| Crystal | Functional | Remark | Calculated gap with tail states [eV] |
|---|---|---|---|
| glassy Si<sub>0.79</sub>Y<sub>0.11</sub>Sr<sub>0.1</sub>O<sub>x</sub> | HSE | a learned potential made the glass | 5.848 |
| glassy silicon yttrium aluminum oxynitride (Si<sub>0.5</sub>Y<sub>0.35</sub>Al<sub>0.15</sub>O<sub>1.524</sub>N<sub>0.151</sub>) | HSE | a learned potential made the glass | 5.051 |
| amorphous Si85Mg15 oxynitride with 19% N | HSE | a learned potential made the glass | 4.798 |
| glassy Ta<sub>0.4</sub>Si<sub>0.39</sub>Y<sub>0.12</sub>Ti<sub>0.09</sub>O<sub>2.14</sub> | HSE | a learned potential made the glass | 4.592 |
| glassy Si<sub>0.75</sub>Al<sub>0.1</sub>La<sub>0.08</sub>Mg<sub>0.07</sub>O<sub>1.84</sub> | HSE | a learned potential made the glass | 5.861 |
| glassy silicon yttrium titanium oxynitride (Si<sub>0.49</sub>Y<sub>0.42</sub>Ti<sub>0.09</sub>O<sub>1.439</sub>N<sub>0.234</sub>) | r²SCAN | a learned potential made the glass | 2.678 |
| amorphous SiLaAlOxNy (Si:La:Al = 81:13:6, O:N = 91:9) | HSE | a learned potential made the glass | 5.036 |
| glassy Si<sub>0.67</sub>Ta<sub>0.26</sub>Sc<sub>0.07</sub>O<sub>2.1</sub> | HSE | a learned potential made the glass | 5.073 |
| glassy silicon yttrium aluminum lanthanum oxynitride (Si<sub>0.67</sub>Y<sub>0.12</sub>Al<sub>0.11</sub>La<sub>0.1</sub>O<sub>1.548</sub>N<sub>0.191</sub>) | HSE | a learned potential made the glass | 4.733 |
| amorphous Si64Mg36 oxynitride with 12% N | r²SCAN | a learned potential made the glass | 3.649 |
| glassy silicon aluminum oxynitride (Si<sub>0.85</sub>Al<sub>0.15</sub>O<sub>1.172</sub>N<sub>0.502</sub>) | HSE | a learned potential made the glass | 4.903 |
| glassy Si<sub>0.61</sub>Al<sub>0.29</sub>Ti<sub>0.1</sub>O<sub>1.86</sub> | HSE | a learned potential made the glass | 4.807 |
| amorphous Al43Si39Y18 oxide | r²SCAN | a learned potential made the glass | 4.749 |
| glassy Si<sub>0.56</sub>Ta<sub>0.44</sub>O<sub>2.22</sub> | HSE | a learned potential made the glass | 5.300 |
| glassy Al<sub>0.41</sub>Si<sub>0.33</sub>Mg<sub>0.26</sub>O<sub>1.53</sub> | HSE | a learned potential made the glass | 5.184 |
| glassy Si<sub>0.39</sub>La<sub>0.3</sub>Ta<sub>0.22</sub>Ti<sub>0.09</sub>O<sub>1.96</sub> | HSE | a learned potential made the glass | 4.834 |
| glassy Si<sub>0.63</sub>Y<sub>0.37</sub>O<sub>1.81</sub> | HSE | a learned potential made the glass | 5.879 |
| glassy Si<sub>0.57</sub>Sc<sub>0.29</sub>Y<sub>0.14</sub>O<sub>1.78</sub> | HSE | a learned potential made the glass | 5.767 |
| glassy Si<sub>0.6</sub>Y<sub>0.23</sub>Mg<sub>0.17</sub>O<sub>1.72</sub> | HSE | a learned potential made the glass | 6.036 |
| glassy Si<sub>0.56</sub>Ta<sub>0.29</sub>Sc<sub>0.15</sub>O<sub>2.07</sub> | HSE | a learned potential made the glass | 5.128 |
| glassy Mg<sub>0.35</sub>Al<sub>0.31</sub>Si<sub>0.18</sub>Y<sub>0.16</sub>O<sub>1.42</sub> | HSE | a learned potential made the glass | 5.155 |
| glassy La<sub>0.51</sub>Al<sub>0.29</sub>Si<sub>0.2</sub>O<sub>1.6</sub> | HSE | a learned potential made the glass | 5.354 |
| glassy Si<sub>0.51</sub>Ta<sub>0.28</sub>Sc<sub>0.21</sub>O<sub>2.04</sub> | HSE | a learned potential made the glass | 5.139 |
| glassy Si<sub>0.32</sub>La<sub>0.28</sub>Al<sub>0.24</sub>Mg<sub>0.16</sub>O<sub>1.58</sub> | HSE | a learned potential made the glass | 5.587 |